| Formula | Space group | System | Theory | Remark | Result |
|---|---|---|---|---|---|
| Ni6Zn2C | Fm-3m | Ag substituting for Zn, 1 in 8 | DFT-HSE06 | doubtful | density of states within about 0.4 eV of the Fermi energy 0.202 states/eV per atom |
| tetragonal As₄Sc₅Se | I4/m, #87 | (110)-oriented surface, 18.1 Å film | DFT (LDA) | - | calculated VBM–CBM gap 0.00 eV |
| monoclinic Au₆InSc₂ | C2/m, #12 | - | mBEEF | doubtful: it includes the strain energy of another functional's geometry | formation energy per atom -0.68 eV atom⁻¹ |
| orthorhombic ordered Sn₀.₂₅Ge₀.₆₂₅Si₀.₁₂₅ | Pmm2, #25 | neutral Si on the Ge site (SiGe) (site 3 of 5), 32-atom cell, from the pure elements | DFT-r2SCAN | - | ΔE_f 0.10 eV |
| Ti3CuZn2 | P4/mmm | (110) surface, 7.8 Å film | DFT-PBEsol | - | calculated VBM–CBM gap 0.00 eV |
| cubic As₃Mg₄ | I-43d, #220 | substitutional Pb impurity at the Mg site (PbMg), 1 in 16 | r²SCAN+rVV10 | - | energy of substitution 1.44 eV |
| hexagonal NiP₃Sr₂Zn₂ | P6₃/mmc, #194 | - | DFT-r2SCAN | doubtful | degree of spin polarisation around E_F -22.80 % |
| La2CuCoGe4 | Pm | - | DFT-r2SCAN | - | density of states within about 0.4 eV of the Fermi energy 0.430 states/eV per atom |